## ZrCo4Au [F-43m], neutral Au vacancy, 24-atom cell, from the pure elements
PBEsol results
ΔEf: 2.58 eV

## CdIn2S2Se2 [C2]
r2SCAN results
a: 8.187 angstrom
lattice parameter b: 11.38 angstrom
lattice constant c: 5.811 angstrom

## ordered In0.5Al0.5P [Pm, #6], Mg_In defect (site 3 of 3), 1/6 substitution
r2SCAN+rVV10 results
energy of substitution: 0.41 eV

## VGe [P213], (001) surface, 4.8 Å film
r2SCAN results
average distance from each atom to its closest neighbor: 2.395 angstrom
film thickness (nucleus to nucleus): 3.298 angstrom
minimum nearest-neighbour distance: 2.287 angstrom

## Al2InGa3PAs5 [R3, #146]
LDA results
remark: doubtful: it includes the strain energy of another functional's geometry
mixing enthalpy with respect to R3 In3Ga3PAs5 and R3 Al3Ga3PAs5: -1.022 meV/atom

## La3YAu4Ge4 [C2/m]
PBEsol results
heat of formation: -0.89 eV per atom

## Y2ScGa6 [P6/mmm, #191], (10-10) facet, 12.7 Å slab
LDA results
remark: doubtful: it includes the strain energy of another functional's geometry
surface energy: 1.37 J/m^2

## MoReS3Se [P2/m, #10], two-dimensional structure, 2-layer slab
HSE06+D3(BJ) results
density of states within about 0.2 eV of the Fermi energy: 0.403 states/eV per atom

## La2ScPd4Sb3 [P-4m2, #115], Ag_Pd defect (site 2 of 3), doped with 25% silver
PBEsol results
density of states within about 0.4 eV of the Fermi energy: 0.483 states/eV per atom

## TaW4Mo3 [Pmmm, #47]
r2SCAN results
a: 3.175 angstrom
lattice parameter b: 4.493 angstrom
lattice constant c: 8.980 angstrom

## NiCo [P2/m]
HSE06 results
net spin moment: 1.39 μ_B/atom
expt.: Co0.5Ni0.5 (alloy, fcc, Fm-3m): saturation moment per atom 1.173 μB (298 K)

## Sc4InS2 [P21/m], I substituting for S, 1 in 8
LDA results
remark: doubtful: it includes the strain energy of another functional's geometry
energy of substitution: 3.28 eV